* MgAgHf2Zr2Pd2 [No. 99], 1 + 1 superlattice: DFT (LDA) (remark: doubtful: it includes the strain energy of another functional's geometry) formation energy -0.4 eV atom⁻¹